DFT results

[r2SCAN] 4H-ZnS in P63mc, (11-20) surface, 9.5 Å film: electron affinity (EA) = 3.2 eV; vs lab value: ZnS (zincblende, F-43m): electron affinity 3.9 eV
[PBEsol] B4 ZnO, F substitutional on O, 1 out of 18: a = 3.247 Å, unit cell dimension c = 5.254 Å, average of the 4 shortest interatomic distances from the doping site = 2.170 Å, volume change per atom = 1.740 %
[r2SCAN+D3(BJ)] orthorhombic BiSbSe3 in Pnma: a = 11.88 Å, lattice parameter b = 4.060 Å, unit cell dimension c = 11.56 Å
[r2SCAN] VTa2NbC4 in Pmm2, No. 25: a = 3.125 Å, lattice parameter b = 4.404 Å, unit cell dimension c = 6.232 Å